Calculated properties

Calculations on a Ga atom (bonded to 5 O; 3.93 Å from the defect) at an O vacancy holding two H (charge 0; as two H on metals; the missing O was bonded to 1 In, 1 Ga and 2 Zn; nearest metals Ga at 1.9 Å, Zn at 2.2 Å, In at 2.4 Å, Zn at 2.5 Å and Ga at 3.5 Å) in a-InGaZnO4 model prepared by cooling at 3 K/ps with r2SCAN meta-GGA (remark: not checked against measurements; a learned potential made the glass; with the core hole its sign may differ) yield an initial-state Ga 1s binding-energy shift (relative to its element's mean in the defect-free film) of -0.60 eV and an initial-state Ga 1s binding-energy shift (relative to the same atom without the defect) of 0.00 eV. Calculations on a vacancy on the O sublattice complexed with Al substituting for Ti in rutile TiO2 (P42/mnm, no. 136) (charge +2, spin 1/2, about C1 symmetry, nucleus: O with 3 Ti at 1.89 to 2.01 Å, 2.8 Å from the atom with the most spin, mean of 2 alike) with r2SCAN on HSE06 geometries yield a quadrupole coupling eQVzz/h of ¹⁷O of 1.42 MHz and a net spin on the atom (in its Voronoi cell) of 0.023 electrons. With r2SCAN meta-GGA, we obtain for wurtzite Al0.83Sc0.17N with Ga on 16.7% of the cation sites (stress-free, one quasi-random Al32Sc8Ga8N48 cell) a lattice constant a of 3.193 Å and a lattice constant c of 5.058 Å. With RPBE + transition-state theory with r2SCAN vibrations, we obtain for the self-adatom on the (100) surface of face-centered cubic copper (without surface reconstruction) (remark: the same calculation in r2SCAN missed its lab check) a log10 of the defect's own diffusion coefficient in cm²/s at 300 °C of -6.7, a log10 of the surface mass-transport diffusivity δD in cm³/s at 100 °C of -23.9, a log10 of the surface mass-transport diffusivity δD in cm³/s at 300 °C of -19.0 and a log10 of the surface mass-transport diffusivity δD in cm³/s at 400 °C of -17.6. Calculations on butylamine adsorbed on TiN(100) (clean surface) (1.16 nm² surface unit cell) with transition-state theory on rev-vdW-DF2//r2SCAN+rVV10 (remark: not checked against measurements) yield a Arrhenius activation energy of molecular desorption (250 °C) of 1.08 eV, a log10 of the rate constant of molecular desorption in s⁻¹ (150 °C) of 5.0, a log10 of the rate constant of molecular desorption in s⁻¹ (250 °C) of 7.5, a log10 of the rate constant of molecular desorption in s⁻¹ (350 °C) of 9.2 and a log10 of the rate constant of molecular desorption in s⁻¹ (450 °C) of 10.3. With RPBE//rev-vdW-DF2, we obtain for CH3C adsorbed on Mo(111) (remark: the same calculation in rev-vdW-DF2 missed its lab check) a formation energy (against CH4(g) and H2(g)) of 1.92 eV. With ωB97M-V/SMD//B3LYP-D4 with 12 explicit outer waters, we obtain for [Co(NH3)2(H2O)4]^2+ + NH3 <=> [Co(NH3)3(H2O)3]^2+ + H2O (aqueous) (remark: this method missed its lab check; the method's mean absolute error on like measurements is 1.8 log units) a log10 of the binding constant at 25 °C of 2.6 and a standard Gibbs energy of reaction at 25 °C of -14.7 kJ/mol. Calculations on an MFM capacitor of tetragonal (P4mm) PbTiO3 (001) with its Co-terminated CoAl(001) top and bottom electrodes shorted (thickness 17 cation planes, terminated by TiO2, CoAl in the CsCl structure strained to match the ferroelectric, abrupt junctions, single-domain state, plane 1 at the interface that P points away from) with r2SCAN+rVV10 (remark: not checked against measurements) yield a density of states at the Fermi level in cation plane 7 of 9.7e-06 per eV per cation, a density of states at the Fermi level in cation plane 8 of 6.4e-06 per eV per cation, a density of states at the Fermi level in cation plane 9 of 1.1e-05 per eV per cation, a density of states at the Fermi level in cation plane 10 of 5.3e-05 per eV per cation, a density of states at the Fermi level in cation plane 11 of 0.00094 per eV per cation and a density of states at the Fermi level in cation plane 12 of 0.00053 per eV per cation. With rev-vdW-DF2, we obtain for the reaction cyclo[CCHCHCHCH]* → CHCHCHCHC* on Rh(111) a C-C distance in the transition state (breaking bond) of 1.98 Å, a magnitude of the transition state's imaginary frequency (rigid slab) of 454 cm-1, a net Bader charge on the adsorbate in the transition state of -0.39 e and a zero-point correction to the forward barrier of -0.07 eV. With r2SCAN+rVV10//rev-vdW-DF2, we obtain for the CHCHCHC–NiSi(010) adsorption system (nickel/silicon surface termination, Miller indices in the b < a < c setting) (remark: the same calculation in rev-vdW-DF2 missed its lab check; the surface itself rearranges) a formation energy (against CH4(g) and H2(g)) of 4.17 eV. With r2SCAN+rVV10, we obtain for the etch step (*Ge)(*GeH)(*Si)Si(OH) + H2O(g) → (*Ge)(*Si)Si(OH)2 + *GeH2 (H2O breaking the Si-Ge dimer bond) on H/Si0.5Ge0.5(100)-(2×1) at a coverage of one H on each dimer atom (Si site with initial bond lengths Si–O 1.66 Å, Si–Si 2.36 Å, Si–Ge 2.40 and 2.46 Å, cleavage of the 2.46 Å bond, 1.22 nm² surface cell) (remark: one random arrangement of the alloy) a zero-point correction to the activation barrier (from the adsorbed state) of -0.03 eV, a zero-point correction to the transition-state energy (relative to the separated reactants) of 0.06 eV, a zero-point correction to the adsorption energy before reaction of 0.09 eV and a zero-point correction to the reaction energy (from the separated reactants to the product) of 0.00 eV. With ωB97X-D3(BJ), we obtain for gaseous TaHF2 (name: difluorohydridotantalum) (remark: a ground state's spin is unsure) a Hirshfeld charge on the Ta atom of 0.61 e, a Hirshfeld charge on the H atom of -0.14 e, a Hirshfeld charge on each F atom of -0.23 e, a Hirshfeld spin population on the Ta atom of 1.93, a Hirshfeld spin population on the H atom of 0.04 and a Hirshfeld spin population on each F atom of 0.02. With PBEsol ΔSCF on r2SCAN+rVV10 geometries, we obtain for a Cl atom (bonded to Si; accepting 2 H bonds from N; one of 2 alike) of intact adsorbed SiCl4 on amorphous Si3N4 with 4.3 NH2 and 4.3 NH per nm² (coverage 0.86 per nm²) (remark: its lab check passed, but had no case like this; one small patch, and a learned potential made the glass; the surface is metastable, as it has a lower form; a bond of the surface opens) a core-level Cl 2p3/2 binding energy (from the vacuum level of the adsorbate-free surface, calibrated to one measured line) of 202.06 eV. Calculations on a free-standing (101) film of 8 cation layers cut from polar orthorhombic (Pca21) ZrO2 (polar axis c, in-plane lattice relaxed, with areas as cut, bare, faces named by its polarization as cut) with PBEsol on r2SCAN+rVV10 geometries (remark: not checked against measurements; the film left that phase as it relaxed, and what it became depends on the search) yield an excess energy per surface area (mean of both faces, relative to the crystal) of 1.664 J/m², an energy relative to the bulk monoclinic (P21/c) phase of 533.6 meV per cation and a vacuum level at the polarization's positive face minus that at its negative face of -0.95 eV. Calculations on the reaction TiBr* + H* → Ti* + HBr* on Al-terminated γ-TiAl(110) with rev-vdW-DF2 (remark: this method puts whole depositions too far uphill) yield a reaction energy (each species adsorbed separately) of 2.58 eV. Calculations on diffusion of Ta-site Mg via Ta vacancies in Ta (Im-3m, no. 229) (path: the lowest for long-range travel) with DFT (PBEsol) yield a migration barrier of 0.78 eV. With RPBE-D3//r2SCAN+rVV10, we obtain for BF3 adsorbed on a bare MgO(100) slab (intact molecule, surface coverage 0.71 nm^-2) (remark: not checked against measurements) an adsorption energy (negative if bound) of -1.80 eV. Calculations on F on N's site in h-BN (P63/mmc) with r2SCAN+rVV10 with HSE06 band edges (remark: an unsure finite-size correction) yield a zero phonon line (electron capture at charge +2) of 3.59 eV, a relaxation energy (electron capture at charge +2) of 1.62 eV, a mean phonon energy (electron capture at charge +2) of 25 meV, a lower bound on the Huang Rhys factor (electron capture at charge +2) of 65.4, a classical barrier to nonradiative capture (electron capture at charge +2) of 0.60 eV and an emission width at 300 K (electron capture at charge +2) of 0.71 eV. Calculations on the reaction Hf-O + HCl → Hf-Cl + H-O of one molecule with one Hf-O bond in amorphous HfSiO4 network (at one 2 Å bond in a linkage with Hf–O–Si angle 164°, chosen for a low saddle-point energy, nearest neighbours 6 O for the attacked Hf and 1 Si plus 1 Hf for the leaving O) with r2SCAN+rVV10 (remark: this method missed its lab check on reaction energies; a learned potential made the glass; other bonds change too; the search is unsure in glasses with a metal; the molecule falls apart with no barrier; the attacked bond doesn't fully break) yield a free energy of reaction (each gas at 1 bar, 25 °C) of -0.42 eV, a free energy of reaction (each gas at 1 bar, 400 °C) of 0.16 eV and a free energy of reaction (each gas at 1 bar, 900 °C) of 0.89 eV. Calculations on the reaction CH3CH2CH2C* → CH3CH2CHC* + H* on Ru(10-15) with rev-vdW-DF2 (remark: this method missed its lab check) yield an activation barrier from the adsorbed reactant of 0.43 eV. With ωB97X-D3(BJ), we obtain for gas-phase CH3CH2I activation by Ru(CO)3 through oxidative addition to yield Ru(C2H5)I(CO)3 a reaction entropy at 298 K and 1 bar of -181.0 J/(mol K) and a zero-point contribution to the reaction enthalpy of 5.5 kJ/mol. With HSE06 hybrid DFT, we obtain for Hf on Mo's site in 2H-MoTe2 (P63/mmc) a distance from the Hf atom to its nearest neighbour, Te (charge 0) of 2.80 Å, a displacement of the Hf atom from the lattice site (charge 0) of 0.04 Å, a distance from the Hf atom to its nearest neighbour, Te (charge -1) of 2.81 Å, a displacement of the Hf atom from the lattice site (charge -1) of 0.04 Å, a distance from the Hf atom to its nearest neighbour, Te (charge -2) of 2.81 Å and a displacement of the Hf atom from the lattice site (charge -2) of 0.01 Å. Calculations on a silicon dangling bond back-bonded to three silicon atoms near the interface of Si2N2O with Si(001) (1.0 Å into the Si from interface 2, total charge 0, reaction: Si• + HF → Si-F + H) with HSE06 hybrid DFT (remark: one path at one site in one model; a route with other bond changes is lower; the released atom ends up bonded, not free; an end point may not be fully relaxed; not checked against measurements) yield an energy of the transition state relative to the neutral dangling bond alone and HF in the gas of 1.56 eV. With DFT-LDA, we obtain for a 5-layer stack of WSe2 in AbA CaC AbA BaB AcA stacking (sites lettered from the bottom, anions in capitals) (remark: not checked against measurements) a mean electrostatic potential at layer 2's atoms minus layer 1's (from the bottom) of 75.9 mV, a mean electrostatic potential at layer 3's atoms minus layer 2's (from the bottom) of -62.2 mV, a mean electrostatic potential at layer 4's atoms minus layer 3's (from the bottom) of -2.1 mV and a mean electrostatic potential at layer 5's atoms minus layer 4's (from the bottom) of -76.9 mV. With B2GP-PLYP-D3(BJ)//ωB97X-D3(BJ), we obtain for F atom loss from gaseous GeF(NH2)2 to form Ge(NH2)2 (remark: not checked against measurements) a bond dissociation energy at 0 K of 3.26 eV. Calculations on MoO2Cl2 adsorbed on a full inhibitor layer of ethanol (bound by EtOH + OH* → C2H5O* + H2O; 4.7 per nm²) on amorphous Ta2O5 with 4.7 OH per nm² (1.27 nm² cell) with HSE06-D3(BJ)//r2SCAN+rVV10 (remark: not checked against measurements; one patch of a glass that a learned potential made; the slab has a lower form) yield a molecular adsorption energy (negative if bound) of -0.93 eV. With scalar-relativistic r2SCAN, we obtain for an isolated pair of neutral N atoms (lowest electronic state found, the interaction energy over the bare nuclei's repulsion) (remark: not checked against measurements) a screening function (0.25 Å apart) of 0.270, a screening function (0.3 Å apart) of 0.221, a screening function (0.35 Å apart) of 0.186, a screening function (0.4 Å apart) of 0.155, a screening function (0.45 Å apart) of 0.126 and a screening function (0.5 Å apart) of 0.0982. With ωB97M-V//PBE0-D3(BJ), we obtain for the gas-phase reaction AlH2Br → AlH2 + Br (remark: not checked against measurements) a bond dissociation enthalpy at 298 K of 431.9 kJ/mol, a Gibbs energy of reaction at 298 K and 1 bar of 395 kJ/mol, a Gibbs energy of reaction at 500 K and 1 bar of 370 kJ/mol and a Gibbs energy of reaction at 700 K and 1 bar of 345 kJ/mol. With r2SCAN on r2SCAN+rVV10 geometries, we obtain for Hf in place of Ga at the 180° domain wall on (10-10) in wurtzite GaN (the zigzag inversion boundary IDB*, charge +1, one defect per 99 Å² of wall, wall moving held flat) (remark: not checked against measurements) a barrier for the same area of wall without the defect of 3.418 eV. Calculations on the initial uptake of bis(cyclopentadienyl)cobalt after the inhibitor (dimethylamino)trimethylsilane (100 Pa; a full layer wherever it stays) on bare Cu(111) surface versus a methylated amorphous SiO2 surface used to model SiOCH, with 2.8 Si-CH3 and 1.4 OH per nm² (precursor gas at 10 Pa) with transition-state theory on optB88-vdW//r2SCAN+rVV10 (no better than guessing on published processes) (remark: r2SCAN+rVV10 missed its lab check on sticking probabilities; first steps on ideal surfaces, not a film's selectivity; one patch of a glass that a learned potential made; the slab may have a lower form; this approach missed its lab check on selectivity; uptake on Cu(111) may be too high) yield a log10 of the uptake rate on Cu(111) over that on SiOCH (150 °C) of 9.6, a log10 of the uptake rate on Cu(111) over that on SiOCH (250 °C) of 7.4 and a log10 of the uptake rate on Cu(111) over that on SiOCH (350 °C) of 6.0. With RPBE//PBE0-D3(BJ), we obtain for the gas-phase reaction dmbd → CH3C(CH2)C(CH2)CH2 + H (dmbd: 2,3-dimethylbutadiene) (remark: not checked against measurements) a reaction enthalpy at 298 K of 349.8 kJ/mol. With PBEsol on r2SCAN geometries, we obtain for the model's 25 Ti atoms bonded to five N and one O in the electrode in a stack of amorphous ZrO2 layer between (001)-oriented TiN electrodes (remark: atoms' shifts narrowly missed their lab check; one small model of the interface; the stack has a lower, rebuilt form) a mean initial-state Ti 2p binding-energy shift (relative to the mean line inside the electrode) of 0.17 eV, a lowest initial-state Ti 2p binding-energy shift (relative to the mean line inside the electrode) of 0.00 eV and a highest initial-state Ti 2p binding-energy shift (relative to the mean line inside the electrode) of 0.38 eV.